Simulation summary

1. Zr<sub>3</sub>Ti<sub>3</sub>CoSeS [No. 174]: LAK (remark: doubtful: it includes the strain energy of another functional's geometry) energy of mixing ΔE<sub>mix</sub> (reference states: Zr<sub>3</sub>Ti<sub>3</sub>CoSe<sub>2</sub> and Zr<sub>3</sub>Ti<sub>3</sub>CoS<sub>2</sub>, both in space group P-62m) 1.048 meV per atom